Simulation summary

## CuCd15Ge15BiAs32 (P-4)
HSEsol results
formation energy: -0.1 eV per atom

## Al2Au2Sr (P4/nmm)
r2SCAN meta-GGA results
formation energy: -0.7 eV per atom

## Sn6TiZr11 (P-31m)
r2SCAN meta-GGA results
formation energy: -0.5 eV per atom

## InKTe2 (R-3m)
r2SCAN+rVV10 results
formation energy: -0.8 eV per atom